Computed values

compound	case	theory	remark	result
freestanding (112̄0)-oriented film of wurtzite ZnO (P63mc, 10 cation layers thick)	with 1 × (O added as a peroxide) on each face per 29 Å² cell	r²SCAN+rVV10	not checked against measurements	⟨q_Bader⟩ of cations in cation layer 1 (surface layer = 1, average of both faces) 1.28 e; ⟨q_Bader⟩ of cations in cation layer 2 (surface layer = 1, average of both faces) 1.27 e; ⟨q_Bader⟩ of cations in cation layer 3 (surface layer = 1, average of both faces) 1.27 e; ⟨q_Bader⟩ of cations in cation layer 4 (surface layer = 1, average of both faces) 1.27 e; ⟨q_Bader⟩ of cations in cation layer 5 (surface layer = 1, average of both faces) 1.27 e
substrate-free HfO₂ film 6 cation layers thick, cut parallel to the (1̄11) plane of the monoclinic P21/c crystal	bare	r²SCAN+rVV10	not checked against measurements	⟨q_Bader⟩ of cations in cation layer 1 (surface layer = 1, average of both faces) 2.62 e; ⟨q_Bader⟩ of cations in cation layer 2 (surface layer = 1, average of both faces) 2.66 e; ⟨q_Bader⟩ of cations in cation layer 3 (surface layer = 1, average of both faces) 2.66 e